First-principles data

Compound, Case, Method, Remark, Result
Si–N scission by HF2⁻(aq) in SiH2(NH2)-NHSiH3 (H-rich nitride/polysilazane cluster model), "3 added explicit waters, c(etchant) = 1 mol/L, along the associative path", ωB97M-V/SMD//B3LYP-D4, "this method missed its lab check; no saddle was found, so a constrained structure stands in for it", electronic energy of the fourth transition state relative to the separated reactants (Si-N breaks) -60.7 kJ/mol
"AlCl3 on (2×1) Si0.5Ge0.5(100) with the dimer dangling bonds saturated by hydrogen, one H per dimer atom", "molecular adsorption, coverage 0.82 nm⁻²", rev-vdW-DF2//r²SCAN+rVV10, "not checked against measurements; one random arrangement of the alloy; counts from the monomer, though the vapour can be largely dimers", adsorption energy (negative if bound) -0.77 eV
loss of F⁻ from SnFI2 on gas-phase electron attachment to leave neutral SnI2, -, ωB97M-V//ωB97X-D3(BJ), not checked against measurements, thermochemical threshold energy at 0 K -0.15 eV
CH3CHO* → CH3CO* + H* on the Si-terminated CoSi2(111) surface, -, RPBE//rev-vdW-DF2, not checked against measurements, reaction energy (each species adsorbed separately) -0.28 eV